Formula, Space group, Method, Remark, Energy relative to the composition-weighted average of ScN and TiN in their Fm-3m forms [meV/atom]
ScTiN2, P4/mmm, GGA-PBE, doubtful, 27.59